r²SCAN run on V2Fe2Au [P4/mbm, #127] finished: average vanadium spin moment with its induced spin polarisation included = 1.76 Bohr magnetons, average iron spin moment with its induced spin polarisation included = 2.21 Bohr magnetons
r²SCAN run on SrRh2GaSn [P4/nmm, #129] finished: reflectance at 450 nm = 55 %, reflectance at 550 nm = 53 %, reflectance at 633 nm = 57 %, reflectance at 650 nm = 58 %